{"compound": "monoclinic Cs₃Ce₂AgS₆", "space_group": "C2/m", "method": "r2SCAN+rVV10", "energy above hull (E_hull) [meV per atom]": 61, "E_coh [eV atom⁻¹]": 4.34, "density [g/cm^3]": 4.65}
{"compound": "monoclinic BaBiSe₃", "space_group": "C2/m", "method": "r2SCAN+rVV10", "nearest-neighbour spacing d(Se–Se) [Å]": 2.43, "closest Bi–Se contact distance [Å]": 2.66, "closest Ba–Se contact distance [Å]": 3.24}